DFT results

r²SCAN predicts that Li3MnPtO6 (space group C2) has a dNN(Mn–O) of 1.89 angstrom, a dNN(Pt–O) of 1.96 angstrom and a dNN(Li–O) of 2.03 angstrom.

r²SCAN predicts that MoFeB (space group Pnma) has an average Bader charge of Mo of 0.77 e, an average Bader charge of Fe of 0.19 e and an average Bader charge of B of -0.96 e.

r²SCAN predicts that Ra2PbTeO6 (space group Fm-3m) has a Ra-site Vzz of 0.00 ×10²¹ V/m², a Pb-site Vzz of 0.00 ×10²¹ V/m², a Te-site Vzz of 0.00 ×10²¹ V/m², an O-site Vzz of 11.2 ×10²¹ V/m², a ηQ(O) of 0.00 and an O quadrupolar coupling magnitude of 6.91 MHz.

r²SCAN predicts that YNiSn (space group P-62m) has a number of electrons in occupied 4d states per Y atom of 2.2, an occupied Y 4d band center relative to the Fermi level of -2.30 eV, a number of electrons in occupied 3d states per Ni atom of 8.9, an occupied Ni 3d band center relative to the Fermi level of -1.81 eV, a number of electrons in occupied 5s states per Sn atom of 1.3 and an occupied Sn 5s band center relative to the Fermi level of -7.89 eV.